First-principles data

When V_O⁰ (next to 2 Pt and 1 Rh) in RhPtO4 (Cmmm) (24-atom simulation cell) is calculated with DFT-PBEsol, the mean outward displacement of first-shell atoms from the defect site is -0.046 Å and the largest atomic shift in the host crystal is 0.076 Å.
When a neutral Al-on-As antisite (site 3 of 4) in In2Al3As4Sb (Cm) (30-atom cell) is calculated with DFT-PBE, the mean outward displacement of first-shell atoms from the defect site is 0.019 Å and the largest atomic shift in the host crystal is 0.235 Å.
We ran DFT-PBEsol on a neutral N vacancy (site 2 of 7) in Sc3In3GaN7 (Cm) (42-atom cell) and found that its mean outward displacement of first-shell atoms from the defect site is 0.075 Å and its largest atomic shift in the host crystal is 0.165 Å.
When P_Li⁰ in NaLiAsPN4 (I-4) (32-atom simulation cell) is calculated with DFT-PBEsol, the mean outward displacement of first-shell atoms from the defect site is 0.077 Å and the largest atomic shift in the host crystal is 0.369 Å.